{"formula": "HfSnSi2O8", "sg": "P1, #1", "xc": "GGA-PBE", "mixing energy relative to HfSi3O8 and HfSn3O8 in the C2 structure [meV per atom]": 7.915}